When Mg5CdS2Se4 (P1) is calculated with DFT-PBEsol, the enthalpy of formation is -1.16 eV/atom.

We ran optPBE-vdW on ScPt2Ni (P4/mmm, No. 123) and found that its enthalpy of formation is -0.91 eV/atom.

When Ta3TiW2C3 (P3m1, No. 156) is calculated with HISS, the density of states N(E) averaged over approximately EF ± 0.2 eV is 0.332 states/eV per atom.

We ran PET-OMAD-S (machine-learned potential) on CdHgZn3S5 (R3m, No. 160) and found that its c44 is 21.82 GPa, its Hill-averaged Poisson ratio is 0.338, its polycrystalline P-wave velocity is 4.391 km/s, its transverse elastic wave velocity in the polycrystal is 2.174 km/s and its elastic Debye temperature θD is 261.6 K.

When SnGe (Imm2, No. 44) (+3.38% shear deformation between [010] and [100]) is calculated with SOGGA, the energy difference ΔE with respect to the unstrained lattice is 2.386 meV per atom and the shear stress τ is 0.800 GPa.

We ran DFT-r2SCAN on MgZnSn (P6_3mc, No. 186) and found that its enthalpy of formation is -0.08 eV/atom.

We ran AK13 on In2AlGaSe4 (Cm) and found that its conduction-band effective mass is 0.40 m_0.

We ran DFT-r2SCAN on CdGeP2 chalcopyrite and found that its cell length a is 5.760 Å, its cell parameter along the c axis is 10.83 Å, its ρ is 4.565 g/cm³ and its ⟨dNN⟩ is 2.394 Å. In the lab, CdGeP2 (I-42d) shows a = 5.738, c = 10.765 Å (chalcopyrite, single crystal, X-ray diffraction) and a density of 4.48 g/cm³ (chalcopyrite).

We ran SG4 on LaPdTe (P-6m2, No. 187) (remark: without LO-TO splitting) and found that its highest-frequency Γ mode without LO–TO splitting is 197 cm^-1.

When In4Al3Sb7 (R3m, No. 160) is calculated with DFT-HSE06, the calculated direct band gap is 0.922 eV.

We ran rVV10 on AuGaTe2 (P1, No. 1) (+1% biaxial strain in (001), no Poisson relaxation) and found that its energy difference ΔE with respect to the unstrained lattice is 1.369 meV per atom and its ⟨σ∥⟩ (tension positive) is 0.692 GPa.

We ran PET-OMat-S (machine-learned potential) on Zr6CuSn (Pm-3, No. 200) (remark: without LO-TO splitting) and found that its highest-frequency Γ mode without LO–TO splitting is 238 cm^-1.